{"compound": "C15b ZrNi₅", "method": "optB86b-vdW", "Zr spin magnetic moment m_s [μ_B]": 0.00, "Ni spin magnetic moment m_s [μ_B]": 0.00}
{"compound": "cubic Laves phase ZrCo₂", "method": "vdW-DF3-opt2", "Zr spin magnetic moment m_s [μ_B]": 0.00, "Co spin magnetic moment m_s [μ_B]": 0.00}
{"compound": "C15 ZrZn₂", "space_group": "Fd3̄m", "method": "revPBE+D3", "Zr spin magnetic moment m_s [μ_B]": 0.54}
{"compound": "L12 Zr₃Al", "method": "optB86b-vdW", "Zr spin magnetic moment m_s [μ_B]": 0.00}